We ran r2SCAN on the (100) surface plane of Hf₂WGa₂ in P4/mbm (3.4 Å film) and found that its mean distance to the nearest neighbour is 2.720 Å, its distance between the film's outermost nuclei is 2.216 Å and its shortest distance between two atoms is 2.706 Å.

When the (112̄0) surface plane of In₅P₄As in R3̄m (7.7 Å film) is calculated with r2SCAN, the mean distance to the nearest neighbour is 2.622 Å, the distance between the film's outermost nuclei is 6.190 Å and the shortest distance between two atoms is 2.604 Å.

We ran r2SCAN on the (100) surface plane of MgNi₆In₅ in C2/m (19.6 Å film) and found that its mean distance to the nearest neighbour is 2.638 Å, its distance between the film's outermost nuclei is 18.00 Å and its shortest distance between two atoms is 2.564 Å.

When the (100) surface plane of Ta₃NbV in C2/m (19.8 Å film) is calculated with r2SCAN, the mean distance to the nearest neighbour is 2.711 Å, the distance between the film's outermost nuclei is 18.50 Å and the shortest distance between two atoms is 2.605 Å.

When the (100) surface plane of TaNb₅W₂ in I4/mmm (11.4 Å film) is calculated with r2SCAN, the mean distance to the nearest neighbour is 2.749 Å, the distance between the film's outermost nuclei is 9.112 Å and the shortest distance between two atoms is 2.682 Å.

We ran r2SCAN on the (100) surface of SrNiGe2 in Cmmm (10.3 Å film) and found that its mean distance to the nearest neighbour is 2.607 Å, its distance between the film's outermost nuclei is 8.719 Å and its shortest distance between two atoms is 2.292 Å.

When the (010) surface plane of WVO₄ in Pbcn (16.6 Å film) is calculated with r2SCAN (remark: not the ground state), the mean distance to the nearest neighbour is 1.884 Å, the distance between the film's outermost nuclei is 16.38 Å and the shortest distance between two atoms is 1.779 Å.

We ran r2SCAN on the (101̄0) surface plane of Ni₂AuIn in P6mm (10.2 Å film) and found that its mean distance to the nearest neighbour is 2.501 Å, its distance between the film's outermost nuclei is 8.687 Å and its shortest distance between two atoms is 2.396 Å.